Simulation summary

rhombohedral ordered Cd0.25Mg0.75O in #160 by PET-OMat-S (machine-learned potential) (remark: without LO-TO splitting) → highest Γ-point phonon frequency 642 cm-1
rhombohedral B5N2As3 in #160, at p = 3 GPa by PET-OMat-S (machine-learned potential) (remark: without LO-TO splitting) → highest Γ-point phonon frequency 1090 cm-1